## bare Ru(0001) surface, reaction RuO4 → RuO3* + O* at a full inhibitor layer of acetic acid (bound by AcOH → C2H3O2* + ½ H2; 7.6 per nm²), 1.57 nm² surface unit cell, gas-phase pressure of 10 Pa
transition-state theory on r²SCAN+rVV10 results
remark: not checked against measurements; each molecule is taken to wait as the bound ion; from a constrained structure, not a true saddle; the adsorbed precursor is ionized, so this holds only at about one per cell; the inhibitors move aside, over an unknown barrier; the top may be a constrained point on the way into the layer; with estimated vibrations
log10 of the prefactor of the reaction from the adsorbed state in s⁻¹ (250 °C): 12.1
log10 of the rate constant of the reaction from the adsorbed state in s⁻¹ (250 °C): 2.2